tetragonal CuBe2GaTe4 (I-4, #82)
functional: DFT-HSE06
computed energy band gap: 1.61 eV

CsRbPbS3 (P-1), start: r²SCAN
functional: GW (G₀W₀@r2SCAN)
computed energy band gap: 3.17 eV

cubic MgNiTe (F-43m, #216)
functional: DFT-HSE06
computed energy band gap: 0.00 eV

orthorhombic Rb2BiNbO6 (Amm2, #38)
functional: DFT-HSE06
computed energy band gap: 0.26 eV